compound; functional; remark; result
melt-quenched amorphous Zn24.1Ga15.9W3O57; r²SCAN with HSE06's shift; a learned potential made the glass; "computed Tauc gap 3.24 eV; refractive index at a wavelength of 633 nm 1.988"
a-FeNiB (atomic ratio Fe:Ni:B = 82:5:13); DFT-r2SCAN; a learned potential made the glass; "density ρ 7.516 g/cc; average CN 12.3; average bond length d_avg 2.506 Å; formation energy per atom 0.0665 eV per atom"
amorphous Ge16Se84; r²SCAN with HSE06's shift; a learned potential made the glass; refractive index at a wavelength of 1550 nm 2.533
amorphous In52Sn33Ga15 oxide; r²SCAN+rVV10; a learned potential made the glass; "density ρ 6.597 g/cc; Young modulus 114 GPa; cation coordination number (mean) 5.60; average bond length d_avg 2.095 Å; formation energy per atom -1.81 eV per atom"
melt-quenched amorphous Si37.4Zr2.8O18.5N41.3; r²SCAN with HSE06's shift; a learned potential made the glass; "computed Tauc gap 3.90 eV; refractive index at a wavelength of 633 nm 1.937"
melt-quenched amorphous Al31.3Hf11.6O30.8N26.3; DFT-r2SCAN; a learned potential made the glass; zero-frequency dielectric constant 13.9
melt-quenched amorphous In15.7Sn9Ge8.2Zn4.5O62.5; r²SCAN with HSE06's shift; a learned potential made the glass; refractive index at a wavelength of 633 nm 2.022
melt-quenched amorphous Al23.7P8.8B4O63.5; r²SCAN+rVV10; a learned potential made the glass; "density ρ 2.751 g/cc; Young modulus 97.9 GPa; cation coordination number (mean) 4.21; average bond length d_avg 1.698 Å; formation energy per atom -2.92 eV per atom"
melt-quenched amorphous Hf30.3Si5.4O50.2N14.1; r²SCAN with HSE06's shift; a learned potential made the glass; "computed Tauc gap 3.99 eV; refractive index at a wavelength of 633 nm 2.171"
melt-quenched amorphous GeTeS (atomic ratio Ge:Te:S = 47:34:19); r²SCAN with HSE06's shift; "a learned potential made the glass; this method failed a lab check: Tauc gap, between like materials"; computed Tauc gap 0.445 eV
melt-quenched amorphous Sn26.5In4W2.6O66.9; r²SCAN+rVV10; a learned potential made the glass; "density ρ 6.669 g/cc; Young modulus 119 GPa; cation coordination number (mean) 5.85; average bond length d_avg 2.061 Å; formation energy per atom -1.79 eV per atom"
melt-quenched amorphous Hf26.1Y3.5La2.8Al2.4O65.2; DFT-r2SCAN; a learned potential made the glass; zero-frequency dielectric constant 18.4
melt-quenched amorphous GeAsSeS (atomic ratio Ge:As:Se:S = 37:20:19:24); r²SCAN with HSE06's shift; a learned potential made the glass; refractive index at a wavelength of 1550 nm 3.085
melt-quenched amorphous B:H (59 at.% B and 41 at.% H, mass density 1.707 g cm⁻³); r²SCAN+rVV10; a learned potential made the glass; "Young modulus 124 GPa; average CN 6.18; average bond length d_avg 1.773 Å; formation energy per atom 0.0411 eV per atom; hydrostatic stress (compression positive) 9.0 GPa"
melt-quenched amorphous GaGeTe (atomic ratio Ga:Ge:Te = 22:5:73); r²SCAN+rVV10; a learned potential made the glass; "density ρ 5.442 g/cc; Young modulus 23.3 GPa; average CN 2.84; average bond length d_avg 2.707 Å; formation energy per atom -0.124 eV per atom"
melt-quenched amorphous Al18.2La8.4Ta8Si1.8O63.6; DFT-r2SCAN; a learned potential made the glass; formation energy per atom -3.237 eV per atom